Nb₄Pb₂C₃ [P-3m1, trigonal] was studied in DFT (r2SCAN), where its net magnetic moment μ equals 0.0 Bohr magnetons per atom.
TaTe2 [C2/c] (scheme: MBD-FI, parts: layers) was studied in HSE06+TS (on r2SCAN+D4's structures), where its E_exf (HSE06+TS) equals 22.8 meV/Å².
Within HSE06+D3, Li₂SiTeS₂ [Cmc2₁, orthorhombic] is found to have a calculated E_g of 3.3 eV.
Within DFT (r2SCAN), InF [Fm-3m] is found to have a cell volume per atom of 21 Å3/atom.
Mn₂Fe₃GeSi₂(110) surface [Cmcm, orthorhombic] was studied in DFT (r2SCAN), where its surface energy per unit area equals 1.7 J/m^2.
Within DFT (r2SCAN), Ba2Cu2ThS5 [C2/m] is found to have a shear modulus of 30 GPa and a Young's modulus of 76 GPa.
Within DFT (r2SCAN), Ni₈GeSi₇(1-10) surface [P-1, triclinic] (no spin) is found to have a surface energy per unit area of 1.8 J/m^2.
BaSrTeO₅ [Pnma, orthorhombic] was studied in DFT (r2SCAN), where its net magnetic moment μ equals 0.0 Bohr magnetons per atom.
In experiments on BN (cubic, F-43m), the density is 3.48 g/cm³ (theoretical full density). BN [P-62c, hexagonal] was studied in r2SCAN+D4, where its density ρ equals 2.24 g/cc and its E_compound − E_competing phases equals 5 meV per atom.
Neutral Vac_O in Bi₂Ti₄O₁₁ [C2/c, monoclinic] was studied in DFT (r2SCAN), where its change in net spin moment caused by a single vacancy equals 0.00 Bohr magnetons.
Within hybrid DFT (HSE06), Cu₂Zn₂Ge₃I₁₂ [P-1, triclinic] is found to have a calculated E_g of 2.6 eV.
TmYBi₂ [R-3m, rhombohedral] was studied in DFT (r2SCAN), where its E_form equals -1.1 eV/atom.
Within DFT-PBEsol, LaZnSnO [P4/nmm, tetragonal] is found to have an E_form of -1.6 eV/atom.
TiRu₈Ge₃Si₄ [Pm-3m, cubic] was studied in revTPSS, where its net magnetic moment μ equals 0.0 Bohr magnetons per atom.
Within r2SCAN+rVV10, MgGeAs2 [I-42d] is found to have a bulk modulus K of 61 GPa.
The (111) surface of pyrochlore Y2Ti2O7 [Fd-3m] was studied in DFT (r2SCAN), where its surface energy per unit area equals 1.3 J/m^2.